Computed values

GaAl3N4 (Pm, no. 6) / HSE / electronic permittivity 4.38 / refractive index 2.09 / birefringence 0.037 / reflectance below the gap 0.125 / electronic polarisability 10.8 Å³ per formula unit
Ag3NbTe2Se2 (Cmm2, no. 35) / HSE / electronic permittivity 5.96 / refractive index 2.44 / birefringence 0.077 / reflectance below the gap 0.175 / electronic polarisability 35.9 Å³ per formula unit
Sm2Tc2O7 (Fd-3m, no. 227) / r2SCAN and HSE06 / electronic permittivity 5.31 / ionic permittivity 15.1 / refractive index 2.31 / birefringence 0.000 / reflectance below the gap 0.156 / electronic polarisability 19.6 Å³ per formula unit
Cs3CdI5 (Pnma, no. 62) / r2SCAN and r2SCAN+rVV10 / electronic permittivity 3.23 / ionic permittivity 3.16 / refractive index 1.80 / birefringence 0.021 / reflectance below the gap 0.081 / electronic polarisability 43.8 Å³ per formula unit
KLiSe (P4/nmm, no. 129) / HSE / electronic permittivity 3.71 / refractive index 1.93 / birefringence 0.046 / reflectance below the gap 0.100 / electronic polarisability 8.29 Å³ per formula unit
CuMnGaSe3 (Cm, no. 8) / HSE / electronic permittivity 6.85 / refractive index 2.62 / birefringence 0.033 / reflectance below the gap 0.200 / electronic polarisability 21.6 Å³ per formula unit
SrMn(SeO3)2 (P21/c, no. 14) / r2SCAN+U and HSE06 / electronic permittivity 2.97 / ionic permittivity 3.92 / refractive index 1.72 / birefringence 0.038 / reflectance below the gap 0.071 / electronic polarisability 15.1 Å³ per formula unit
ZnCrRhO4 (Imma, no. 74) / r2SCAN+U and HSE06 / electronic permittivity 4.99 / ionic permittivity 4.31 / refractive index 2.23 / birefringence 0.111 / reflectance below the gap 0.145 / electronic polarisability 10.2 Å³ per formula unit